First-principles data

According to r2SCAN+rVV10, Ni_ad on free-standing ML GaS (remark: not checked against measurements) has a binding energy of the free neutral atom to the sheet (positive if bound) of 2.93 eV.